First-principles data

| formula | space group | system | functional | remark | result | experiment |
|---|---|---|---|---|---|---|
| tetragonal HfMoPdTi(110) slab | P4mm, #99 | 9.1 Å thick | r²SCAN | - | mean distance to the nearest neighbour 2.644 Å; distance between the film's outermost nuclei 6.918 Å; shortest distance between two atoms 2.570 Å | - |
| rhombohedral AlGa3N2P2(11-20) slab | R3m, #160 | 3.5 Å thick | PBEsol | - | electron affinity 3.41 eV | - |
| tetragonal CaO4W | I4_1/amd, #141 | - | LDA | doubtful: it includes the strain energy of another functional's geometry | energy of formation -2.88 eV per atom | CaO4W (I41/a): formation enthalpy -1645.2 kJ/mol (single crystal, 298 K) |
| monoclinic PtS4Se4Sn3 | Pm, #6 | neutral vacancy on the sulfur sublattice (site 1 of 4), 24-atom supercell, referenced to the pure elements | rVV10 | - | defect formation energy 1.23 eV | - |
| tetragonal As5BGa2In2 | I-4m2, #119 | bismuth on the arsenic site (next to 4 Ga), 1/25 substitution | optB88-vdW | doubtful: it includes the strain energy of another functional's geometry | substitution energy 1.14 eV | - |
| Co2PdSe12Ta4 | - | freestanding sheet | PBEsol | - | lattice constant a 3.358 Å; lattice constant b 18.00 Å; height between the outermost atoms 5.170 Å | - |
| monoclinic HgK2Te2(010) slab | C2/m, #12 | 7.0 Å thick | SG4 | - | theoretical band gap 1.89 eV | - |
| skippenite (Bi2Se2Te) | R-3m, #166 | zinc on the bismuth site, 1/14 substitution | rVV10 | - | substitution energy 0.45 eV | - |
| tetragonal AgHfPd2(110) slab | P4/mmm, #123 | 12.0 Å thick | r²SCAN | - | density of states within about 0.2 eV of the Fermi level 0.379 states/eV per atom | - |
| rhombohedral Cl6CsInK2 | R3, #146 | neutral potassium-on-cesium antisite, 40-atom supercell, referenced to the pure elements | r2SCAN+rVV10 | - | defect formation energy 0.13 eV | - |
| RuOsTe2Se2 | C2 | - | TPSS | doubtful: it includes the strain energy of another functional's geometry | energy of mixing from OsTeSe and RuTeSe in the P2/m structure -0.771 meV/atom | - |
| NTi2Zn | - | (10-10) thin film, with a thickness of about 13 Å | HSE06 | - | theoretical band gap 0.00 eV | - |
| hexagonal Cd2Th(10-11) slab | P6/mmm, #191 | 15.9 Å thick | r2SCAN+SOC | - | work function 3.66 eV | - |
| hexagonal AlAs2Zr6 | P-62m, #189 | - | HSE06 | - | theoretical band gap 0.00 eV | - |
| tetragonal Br4I2Rb2Te | I4/m, #87 | - | PBEsol | - | energy of formation -1.14 eV per atom | - |
| orthorhombic Al4Au3SnY2 | C222, #21 | - | r²SCAN | - | lattice constant a 6.063 Å; lattice constant b 6.064 Å; lattice constant c 10.94 Å | - |
| monoclinic Ca3Ga9Pt2 | C2/m, #12 | neutral calcium-on-platinum antisite, 28-atom supercell | r²SCAN | - | density of states within about 0.4 eV of the Fermi level 0.247 states/eV per atom | - |
| Cs3Bi2Cl9 | P321 | (10-11) surface, 10.8 Å film | PET-OMAD-S+D3(BJ) (machine-learned potential) | doubtful | surface energy 0.24 J/m² | - |
| rhombohedral BaLaTe2 | R-3m, #166 | phosphorus on the tellurium site, 1/14 substitution | HSE06 | - | density of states within about 0.4 eV of the Fermi level 0.373 states/eV per atom | - |
| tetragonal Hf2PdPt3(110) slab | P4mm, #99 | 4.8 Å thick | r²SCAN | - | mean distance to the nearest neighbour 2.642 Å; distance between the film's outermost nuclei 2.320 Å; shortest distance between two atoms 2.622 Å | - |
| rhombohedral Be17Hf2 | R-3m, #166 | zirconium on the hafnium site, 1/4 substitution | r2SCAN+SOC | - | substitution energy -0.12 eV | - |
| tetragonal GeLa3N(100) slab | P4/mbm, #127 | 3.5 Å thick | HSE06 | - | theoretical band gap 0.00 eV | - |
| monoclinic Hg2O4SrZn | P2/m, #10 | - | PBEsol | - | volume 16.3 Å³ per atom | - |
| tetragonal Cu4Te4Ti | I-42m, #121 | - | optB88-vdW | doubtful | hole mass (harmonic mean over directions) 0.754 m_e | - |
| tetragonal AuGa3Pd4Sr2 | P-4m2, #115 | neutral vacancy on the palladium sublattice (site 1 of 3), 30-atom supercell | r2SCAN+SOC | - | density of states within about 0.4 eV of the Fermi level 0.432 states/eV per atom | - |
| tetragonal Ag2Al2La(100) slab | I4/mmm, #139 | 4.5 Å thick | r²SCAN | - | surface energy 1.18 J/m² | - |
| tetragonal CoCrTi2(110) slab | P4/mmm, #123 | 8.4 Å thick | PBEsol | - | work function 4.37 eV | - |
| orthorhombic Cl3RbSr(001) slab | Pnma, #62 | 7.6 Å thick | HISS | - | electron affinity 1.69 eV | - |
| triclinic MoNb3Ta | P-1, #2 | - | MACE-MPA-0 (machine-learned potential) | without LO-TO splitting | top optical phonon 212 cm⁻¹ | - |
| tetragonal Ru2Y3Zn(110) slab | P4/mmm, #123 | 7.2 Å thick | LDA | - | work function 3.37 eV | - |
| rhombohedral Ir4Rh | R-3m, #166 | neutral rhodium-on-iridium antisite (next to 9 Ir and 3 Rh), 35-atom simulation cell, Rh-rich chemical potentials | SevenNet-0 (machine-learned potential) | - | defect formation energy -0.01 eV | - |
| orthorhombic LaNi3Zn2 | Cmcm, #63 | - | vdW-DF3-opt2 | - | density of states within about 0.4 eV of the Fermi level 0.730 states/eV per atom | - |